With optB86b-vdW, we obtain for RuIn2 intermetallic (P4/mmm) a density of states N(E) averaged over approximately EF ± 0.4 eV of 0.487 states/eV per atom.
Calculations on Rb replacing K (12-fold site) in K3CrO8 (potassium chromium oxide) (I-42m) (1 in 6) with DFT-HSE06 yield a calculated widest DOS gap near the Fermi level EF of 3.954 eV, a calculated HOMO-LUMO energy gap ΔEHL of 3.954 eV, a total spin moment per cell of 2 μ_B and a highest spin moment of any atom of 1.226 μ_B.